Computed values

crystal & symmetry & case & functional & remark & result \\
\hline
PdPtRu2 & No. 123 & - & LDA & - & atomic volume 13.8 Å3/atom \\
Zn2Be2STe3 & No. 115 & - & GGA-PBEsol & - & heat of formation -0.44 eV atom⁻¹ \\
ZnZrSc2 & No. 123 & - & BLYP & doubtful: it includes the strain energy of another functional's geometry & heat of formation -0.21 eV atom⁻¹ \\
GaCuBeTe3 & No. 8 & - & HSE & - & ρ 5.640 g cm⁻³; mean NN distance 2.489 Å; lattice parameter a 13.82 Å; lattice parameter b 4.173 Å; unit-cell edge length c 5.933 Å; β (conventional cell) 115.3 ° \\
Zr4C3N & No. 65 & - & HSE & - & calculated energy band gap 0.00 eV \\
SnMoTi6 & No. 200 & - & HSE & - & bulk modulus K 135 GPa \\
Pb3CdSSeTe2 & No. 8 & - & GGA-PBEsol & doubtful & ⟨ε∞⟩ 18.39; n∞ (orientational average) 4.288 \\
HfRuIrAl & F-43m & - & PET-OMAD-S (machine-learned potential) & - & G_Hill 114.2 GPa; VRH Young's modulus 291.5 GPa; elastic stiffness constant C11 372.6 GPa; elastic stiffness constant C12 140.0 GPa; elastic stiffness constant C44 112.8 GPa; VRH Poisson's ratio 0.277 \\
InCu2Mg3 & No. 123 & - & r²SCAN & doubtful: the k-mesh, or the interpolation on it, may be too coarse & lattice parameter a 3.098 Å; unit-cell edge length c 11.07 Å; maximum first-shell bond length around indium 3.219 Å \\
CdHg3S4 & P-43m & - & rev-vdW-DF2 & - & calculated energy band gap 0.00 eV \\
TiSi4C5 & I-4 & - & GFN1-xTB (tight binding) & without LO-TO splitting & highest-frequency Γ mode without LO–TO splitting 737 cm⁻¹ \\
Pd2HfMg & No. 65 & - & HISS & - & atomic volume 17.6 Å3/atom \\
silver aluminum disulfide & No. 166 & - & r²SCAN & without LO-TO splitting & highest-frequency Γ mode without LO–TO splitting 463 cm⁻¹ \\
Al5V & No. 182 & - & PET-OMAD-S (machine-learned potential) & - & elastic stiffness constant C44 91.92 GPa; VRH Poisson's ratio 0.228; longitudinal acoustic velocity (polycrystalline average) 8.093 km/s; speed of sound (shear waves, polycrystal) 4.802 km/s; Debye temperature derived from elastic moduli 642.4 K \\
AlInSTe & No. 6 & -0.5% (001) biaxial strain & HSE & - & calculated minimum direct energy gap 1.964 eV \\
SnAu3 & No. 59 & - & optB86b-vdW & doubtful: it includes the strain energy of another functional's geometry & heat of formation -0.09 eV atom⁻¹ \\